1. NbW2MoS8 (Cm), P substituting for S (site 6 of 8), 12.5% P: r2SCAN+D3(BJ) cell length a 24.50 angstrom, b lattice parameter 3.227 angstrom, unit-cell edge length c 5.608 angstrom, average of the 3 shortest interatomic distances from the doping site 2.405 angstrom, volumetric strain based on volume per atom -0.652 %